## reaction BH$_3$* + F* → BH$_2$* + HF* on Mo(110) precovered with 10.7 F per nm², slab cell with a surface area of 1.12 nm²
optB88-vdW//rev-vdW-DF2 results
remark: not checked against measurements; the layer rearranges into a higher form than its reference, and a lower one may exist; an adsorbed state may be short-lived; the layer has a lower arrangement that the search missed
reaction energy at infinite separation of the adsorbed species: 0.90 eV

## Ru(C₂H₅)Cl₃* fragmentation step giving RuCl₃* + C₂H₅* on an Ru(0001) slab
RPBE//rev-vdW-DF2 results
remark: this method puts whole depositions too far uphill
reaction energy at infinite separation of the adsorbed species: 0.29 eV

## amorphous SiO$_2$ with 4.1 × 10¹⁴ Si-CH$_3$ groups/cm², etch step (*O)3Si(CH3) + HF(g) + H2O(g) → (*O)2SiF(CH3) + *OH + H2O(g) (HF breaking the Si-O back bond, with H2O as the proton's relay), Si site with initial Si-O bond lengths of 1.62, 1.64 and 1.67 Å and Si-C of 1.85 Å, cleavage of the 1.62 Å bond, 1.45 nm² surface cell
RPBE//r²SCAN+rVV10 results
remark: not checked against measurements; may include the release of crowding strain; one patch of a glass that a learned potential made; one site of one small amorphous model
reaction energy from separated reactants to separated products: -0.03 eV
reaction energy from separated reactants to adsorbed products: -0.11 eV

## CH$_3$CHCHCH$_2$(ads) → CH$_2$CHCHCH$_2$(ads) + H(ads) on the Ir(211) surface
optB88-vdW//rev-vdW-DF2 results
remark: not checked against measurements
reaction energy at infinite separation of the adsorbed species: -0.56 eV